With PET-MAD-S 1.6 (machine-learned potential), we obtain for orthorhombic Ga<sub>5</sub>AlP<sub>2</sub>As<sub>4</sub> in Pmm2 a formation energy of -0.5 eV per atom. Calculations on SnSe2 in R-3m with RPA@r2SCAN yield a formation energy of -0.4 eV per atom. Experimentally, SnSe2 (P-3m1) has a formation enthalpy of -124.7 kJ/mol, or -0.4308 eV/atom (298 K). With MACE-MPA-0 (machine-learned potential), we obtain for AlMoN2 in P-3m1 a formation energy of -0.7 eV per atom. With r2SCAN+D3(BJ), we obtain for monoclinic PdTeI<sub>2</sub> in P2<sub>1</sub>/m a formation energy of -0.5 eV per atom. With PBEsol, we obtain for rhombohedral ScCuF<sub>6</sub> in R-3m a formation energy of -2.3 eV per atom. With r²SCAN, we obtain for cubic CrCo<sub>2</sub>Sn in Fm-3m a formation energy of 0.0 eV per atom. Calculations on hexagonal Mn<sub>6</sub>ZnSn in P-6m2 with PBEsol (remark: not the ground state) yield a formation energy of 0.2 eV per atom. With PBEsol, we obtain for rhombohedral In<sub>7</sub>P<sub>4</sub>Sb<sub>3</sub> in R3m a formation energy of -0.1 eV per atom. With PBEsol, we obtain for Fe5WSi4 in P4/mmm a formation energy of -0.5 eV per atom. With r2SCAN+SOC, we obtain for monoclinic La<sub>3</sub>Sn<sub>4</sub>Ge<sub>2</sub> in C2/m a formation energy of -0.6 eV per atom. Calculations on tetragonal Fe<sub>7</sub>GaN<sub>2</sub> in P4/mmm with SCAN (remark: doubtful) yield a formation energy of -0.1 eV per atom. Calculations on Ir2Ni in P-3m1 with PET-OMat-S (machine-learned potential) yield a formation energy of 0.0 eV per atom.